Calculated properties

compound, space group, case, theory, remark, result
pyrochlore lanthanum dititanate, Fd3̄m, -, HSE, -, net magnetic moment μ 0.0 μ_B/atom
beryllium hafnium oxide (BeHfO₃), R3̄c, -, r²SCAN, -, net magnetic moment μ 0.0 μ_B/atom
Na-Au compound Na₂Au, Fm3̄m, -, r²SCAN, -, lowest principal value of ρe-ph at 300 K from the r2SCAN functional 44.21 μΩ·cm; maximum-to-minimum directional resistivity ratio from the r²SCAN functional 1.00; phonon-limited resistivity at 77 K from the Ziman formula (r2SCAN) 10.23 μΩ·cm; r2SCAN phonon-limited TCR at 300 K 0.339 % per K; Drude mean free time of electrons at 300 K from the r2SCAN functional 5.8 fs; r2SCAN plasma frequency 4.37 eV
potassium silver selenide (KAgSe₂), P2₁/c, -, r2SCAN+rVV10, -, E_form -0.5 eV per atom
silver zinc aluminum telluride (AgZn₂AlTe₄), I4̄2m, (102) surface, r²SCAN, -, surface energy γ 0.3 J/m2
PHF4, P212121, -, r2SCAN+rVV10, -, E_form -2.3 eV per atom
lanthanum indium sulfide (LaInS₂), R3̄m, (0001) surface, r2SCAN+rVV10, -, VBM depth below vacuum 5.0 eV
ScZr2, Immm, spin-orbit: if heavy, r²SCAN, -, "logarithmic moment ω_log of the Eliashberg spectral function at the r2SCAN level, after any spin-orbit correction 13.3 meV; r2SCAN London penetration depth λL in the clean limit, including any SOC correction 68 nm; coherence length ξ of the defect-free superconductor from r2SCAN, with any correction for spin-orbit interaction 25 nm; relative spread of the superconducting gap over the Fermi surface (r2SCAN, with any SOC correction) 53 %; λ⟨ω²⟩ (r2SCAN, with any SOC correction) 212 meV²"
cesium cadmium telluride (Cs₆Cd₆Te₁₁), Pmc2₁, "gap: HSE06, wavelength: 589, thickness: 500", "r2SCAN+rVV10 with independent particles and HSE06's gap, where absorption reaches 1 per μm", "by direct transitions alone, 0.43 eV above the indirect gap", absorption onset (α = 1 μm⁻¹) 1.76 eV
LiMgZnPS, P3m1, -, GGA-PBEsol, -, E_form -0.9 eV per atom
manganese hafnium sulfide (MnHf₄S₈), F4̄3m, "wavelength: 555, thickness: 200", "r2SCAN+rVV10, from the optical spectrum", -, plasma frequency of the Drude term 2.74 eV
GaGeCN, P3m1, -, G0W0 from r2SCAN (with r2SCAN's spin-orbit coupling added), -, minimum vertical band gap from one-shot GW with spin-orbit coupling 3.31 eV; calculated minimum direct gap minus fundamental gap from G0W0 with spin-orbit coupling 0.00 eV
ScGaTi₂TaSbO₁₂, Cm, -, "r2SCAN with the gap of HSE06, with independent particles", -, imaginary part of the film's refractive index at 193 nm 0.90; n_film(193 nm) 2.24
Lu₂I₅Cl, F222, -, r²SCAN, -, bulk elastic modulus 6 GPa
nitrogen(III) fluoride(112̄1) surface, P6₃mc, -, r2SCAN+rVV10, -, surface energy γ 0.1 J/m2
copper cadmium zinc oxide (Cu₄CdZnO₈), P2/c, -, Boltzmann equation in r2SCAN, -, "ratio of coherence conductivity κc to total lattice thermal conductivity κL at 300 K (BTE with the r2SCAN functional) 27.86 %; lattice thermal conductivity anisotropy ratio κ_max/κ_min at 300 K (BTE, r2SCAN) 1.32; 300 K lattice thermal conductivity (LTC) in the lowest-κ direction from r2SCAN Boltzmann transport calculations 1.94 W m⁻¹ K⁻¹; r2SCAN BTE mode-averaged phonon linewidth normalized by frequency at 300 K 3.76 %; average lattice thermal conductivity at 300 K from the Boltzmann transport equation with r2SCAN 2.23 W m⁻¹ K⁻¹"
hafnium tungsten rhenium nitride (HfWRe₂N₆), Cmcm, (113) surface, r²SCAN, may be polar, surface energy γ 2.5 J/m2
Li-Pt-Be compound LiPt₂Be₂, I4/mmm, -, r²SCAN, -, E_form -0.5 eV per atom
Li2NiSi2, I41/amd, temperature: 300, r²SCAN, "without scattering by electrons; metallic, and in good metals electrons carry most of the heat; the lattice part leaves out scattering by electrons, so may be too high", "phonon thermal conductivity κph in the direction where it is highest, from the Boltzmann equation with r2SCAN at 300 K 4.83 W m⁻¹ K⁻¹; isotope-pure κph at T = 300 K, averaged over directions (BTE, r2SCAN) 4.37 W m⁻¹ K⁻¹; BTE-calculated LTC along the a axis at 300 K using r2SCAN 4.04 W m⁻¹ K⁻¹; component of the lattice thermal conductivity tensor along b at 300 K (DFT-r2SCAN, BTE) 4.04 W m⁻¹ K⁻¹; lattice thermal conductivity along [001] at 300 K obtained by solving the BTE with r2SCAN force constants 4.83 W m⁻¹ K⁻¹"
magnesium tin nitride(210) surface, Pna2₁, -, r²SCAN, -, surface energy γ 1.9 J/m2
strontium magnesium aluminum nitride (SrMg₂Al₂N₄), P4/m, -, "HSE06, of the electrons alone, at long wavelengths", -, birefringence magnitude 0.049; index of refraction 2.159
NbP₄O₁₂, Pbcn, -, r²SCAN, -, maximum zone-center phonon frequency without the nonanalytic correction 1383 cm-1; relative contribution of the strongest band to the total infrared intensity 21 %; IR intensity of the strongest mode 3427 km/mol per formula unit; volume-normalized sum of all IR mode intensities 69.55 km/mol per Å³; frequency of the most intense IR-active mode 961 cm-1
La₃RuON₄, P4/mbm, -, "Meep, on r2SCAN+rVV10", -, wire-grid PER at 248 nm 26.5 dB; wire grid polarizer transmission (248 nm) 48 %
Ir4GeSi3, Pm, start: r²SCAN, G0W0 from r2SCAN, -, hot-electron lifetime at 2 eV (G0W0) 10.0 fs; electron IMFP at 2 eV (G0W0) 4.9 nm; G0W0 hole lifetime at 2 eV 4.3 fs; hole IMFP at 2 eV (G0W0) 1.2 nm; electron IMFP at 5 eV (G0W0) 2.0 nm
HgCdSi₂As₄, I4̄, -, r²SCAN, -, cell volume per atom 24 Å^3/atom
Cs₅TlSc₂(BO₃)₄(001) surface, P1̄, -, r²SCAN, -, surface energy γ 0.2 J/m2
Zn₂SnSiAs₄, I4̄2m, "temperature: 900, bands: hse06, carriers: electrons, doping: 19", "strained cells' levels (r2SCAN, without spin-orbit coupling)", -, CBM deformation potential E_def 4.1 eV
calcium magnesium zinc oxide (CaMgZn₂O₄), Pmn2₁, -, HSE, -, calculated lowest direct bandgap 3.76 eV
WTe, P63/m, -, r2SCAN+rVV10, -, E_form 0.0 eV per atom
Fe-Pd compound FePd₃, R3̄m, -, r²SCAN, -, G-modulus 58 GPa; modulus of elasticity 158 GPa
Sc-Ni-Ga compound Sc₆Ni₇Ga₁₆, Fm3̄m, -, r²SCAN, -, Fermi velocity 2.30 10⁵ m/s
marcasite-type ruthenium ditelluride, Pnnm, carriers: electrons, "PBEsol, with HSE06's band energies", -, electron mobility along the highest-mobility axis (full matrix elements) 120 cm2/V·s; μ(m*_DOS/m0)^(3/2) for electrons 100 cm2/V·s; electron momentum scattering time 62 fs; magnitude of the Seebeck coefficient at an electron concentration of 10¹⁸ cm⁻³ in that model 460 uV/K; share of electron resistivity from LA and TA phonon scattering (nearest 5%) 5 %; conduction-band density-of-states mass from the HSE06 band structure 0.89 m_0